Simulation summary

formula & symmetry & method & remark & result \\
\hline
HfRuI$_4$Br$_2$ & C2/m & rVV10 & - & hole mass (harmonic mean over directions) 4.367 m_e; shear modulus (Hill average) 10.06 GPa; Young's modulus (Hill average) 25.32 GPa; highest zone-centre vibration of the computed cell 219.9 cm⁻¹; Poisson's ratio (Hill average) 0.258 \\
Zr$_4$Rh$_4$BiSb$_3$ & P-43m & r2SCAN & - & hole mass (harmonic mean over directions) 0.386 m_e; highest zone-centre vibration of the computed cell 221.9 cm⁻¹; energy of mixing from ZrRhSb and ZrRhBi in the F-43m structure 1.630 meV/atom \\
BaSeBr & Immm & PBEsol & doubtful & hole mass (harmonic mean over directions) 1.922 m_e \\
MgLiCuSnS4 & I-4 & r2SCAN & - & hole mass (harmonic mean over directions) 0.954 m_e; highest zone-centre vibration of the computed cell 381.8 cm⁻¹; energy of mixing from MgCu2SnS4 and MgLi2SnS4 in the I-42m structure 2.022 meV/atom \\
Li$_2$BaSrSb$_2$ & P-4m2 & LDA & - & hole mass (harmonic mean over directions) 0.958 m_e \\
Sc$_2$O$_2$Se & P-3m1 & rSCAN & - & hole mass (harmonic mean over directions) 0.502 m_e \\
BaAuO$_4$ & P-1 & r2SCAN & doubtful & hole mass (harmonic mean over directions) 2.988 m_e \\
Li$_2$IBr & I-42d & r2SCAN & - & hole mass (harmonic mean over directions) 1.470 m_e; highest zone-centre vibration of the computed cell 354.3 cm⁻¹ \\
AuSbS2 & Pnma & r²SCAN+D3(BJ)-ATM & - & hole mass (harmonic mean over directions) 0.659 m_e \\
Mg$_4$ZnCdS$_6$ & C2/m & PBEsol & - & hole mass (harmonic mean over directions) 0.808 m_e; shear modulus (Hill average) 47.33 GPa; Young's modulus (Hill average) 119.0 GPa; Poisson's ratio (Hill average) 0.257; longitudinal speed of sound in a polycrystal 6.267 km/s \\
Na2TlAsSe4 & I-42m & r²SCAN-L & doubtful & hole mass (harmonic mean over directions) 0.846 m_e \\
TlLiCa3O4 & Cm & r2SCAN & - & hole mass (harmonic mean over directions) 1.691 m_e \\
BaHfSe$_3$ & R-3c & r2SCAN & - & hole mass (harmonic mean over directions) 0.257 m_e \\
Cu2HgSiSe4 & I-42m & HSE06 & - & hole mass (harmonic mean over directions) 0.320 m_e \\
ScInN$_2$ & Pmmn & rev-vdW-DF2 & - & hole mass (harmonic mean over directions) 0.577 m_e \\
half-Heusler yttrium platinum antimonide & - & LDA & - & hole mass (harmonic mean over directions) 0.110 m_e \\
Rb$_4$TlBr$_5$ & I4 & r2SCAN & doubtful & hole mass (harmonic mean over directions) 1.225 m_e \\
CaIn2O4 & Fd-3m & PBEsol & doubtful & hole mass (harmonic mean over directions) 1.791 m_e \\
CsRbLi$_2$S$_2$ & P4mm & SG4 & - & hole mass (harmonic mean over directions) 1.074 m_e; shear modulus (Hill average) 14.94 GPa; Young's modulus (Hill average) 36.43 GPa; elastic constant C11 49.03 GPa; elastic constant C12 10.67 GPa \\
BeAgVO$_4$ & I-4 & MN15-L & doubtful & hole mass (harmonic mean over directions) 2.845 m_e \\
Ba$_2$SeH$_2$ & I4/mmm & LDA & doubtful & hole mass (harmonic mean over directions) 0.529 m_e \\
Al$_2$PAs & Pmn2$_1$ & r2SCAN & doubtful & hole mass (harmonic mean over directions) 0.458 m_e \\
CsK$_2$Br$_3$ & Immm & r2SCAN & - & hole mass (harmonic mean over directions) 1.546 m_e; energy relative to the P-3m1 structure 10.49 meV/atom \\
CsNaS$_2$ & Imm2 & GAM & - & hole mass (harmonic mean over directions) 2.240 m_e \\
CdHgZn$_3$Te$_5$ & R3m & r²SCAN-L & - & hole mass (harmonic mean over directions) 0.214 m_e \\
LaCuO2 & P63/mmc & AM05 & doubtful & hole mass (harmonic mean over directions) 1.914 m_e \\
Hf$_2$TaIrO$_8$ & Cmm2 & PBEsol & - & hole mass (harmonic mean over directions) 1.596 m_e; shear modulus (Hill average) 81.00 GPa; Young's modulus (Hill average) 218.6 GPa; Poisson's ratio (Hill average) 0.349; longitudinal speed of sound in a polycrystal 5.915 km/s \\
RbTaN2 & R-3m & rSCAN & - & hole mass (harmonic mean over directions) 0.358 m_e \\
NaLiMgS$_2$ & I-4m2 & TASK & - & hole mass (harmonic mean over directions) 1.016 m_e \\
Ba2CaSiO5 & P-42m & TM & doubtful & hole mass (harmonic mean over directions) 1.020 m_e \\
Li$_2$CaBr$_4$ & C2/m & r2SCAN & - & hole mass (harmonic mean over directions) 1.143 m_e \\
Pb$_5$S$_4$Te & R-3m & SOGGA & doubtful & hole mass (harmonic mean over directions) 0.123 m_e \\